DFT results

According to HSE06, As1 In6 N2 P2 Sb1 in P1, No. 1 (remark: doubtful: it includes the strain energy of another functional's geometry) has an In₃NPAs–In₃NPSb mixing energy (Cm endmembers as reference) of 4.927 meV/atom.